Ag2ZnSiO4 (I-4), temperature: 800, phases: crystal by r²SCAN → mean atomic volume of the crystalline phase from first-principles MD at 800 K 13.21 Å³/atom